- Nb/N co-doped o-Hf₀.₅Zr₀.₅O₂ (nonpolar Pbcn, Nb on 12.5% of cation sites, N on 6.25% of anion sites), cell and ions relaxed to zero stress, single Hf₁₄Zr₁₄Nb₄O₆₀N₄ SQS cell: r²SCAN+rVV10 CN_eff(Nb) 5.2, mean bond distance of Nb to its bonded neighbours 1.991 Å, CN_eff(Hf) 5.8, mean bond distance of Hf to its bonded neighbours 2.082 Å, CN_eff(Zr) 5.8, mean bond distance of Zr to its bonded neighbours 2.097 Å
- Hf₀.₅Zr₀.₅O₂:Sc,Nb (12.5 and 12.5 cat%, respectively) in the monoclinic P21/c phase, cell and ions relaxed to zero stress, single Hf₁₂Zr₁₂Sc₄Nb₄O₆₄ SQS cell: r²SCAN+rVV10 CN_eff(Nb) 6.5, mean bond distance of Nb to its bonded neighbours 2.040 Å, CN_eff(O) 3.4, mean bond distance of O to its bonded neighbours 2.119 Å
- monoclinic (P21/c) HfO2 with Nb on 12.5% of the cation sites and N on 6.25% of the anion sites, stress-free, one quasi-random Hf28Nb4O60N4 cell: r²SCAN+rVV10 CN_eff(Nb) 6.5, mean bond distance of Nb to its bonded neighbours 2.069 Å, CN_eff(Hf) 6.7, mean bond distance of Hf to its bonded neighbours 2.126 Å, CN_eff(O) 3.4, mean bond distance of O to its bonded neighbours 2.120 Å
- antipolar orthorhombic (Pbca) Hf0.5Zr0.5O2 with Y on 12.5% of the cation sites and Nb on 12.5% of the cation sites, stress-free, one quasi-random Hf12Zr12Y4Nb4O64 cell: r²SCAN+rVV10 CN_eff(Nb) 6.5, mean bond distance of Nb to its bonded neighbours 2.048 Å, CN_eff(O) 3.3, mean bond distance of O to its bonded neighbours 2.134 Å